Simulation summary

When an ordered monolayer of the phosphonic acid C6H2F5O3P (R-PO(OH)2 → RPO3H* + ½ H2, R = pentafluorophenyl) on bare (111)-oriented copper surface (1-molecule cell, 3.04 molecules/nm²) is calculated with BEEF-vdW on rev-vdW-DF2 geometries (remark: this kind of calculation missed its lab check; such changes were mostly too negative), the work-function modification Δϕ due to the coating is 0.11 eV.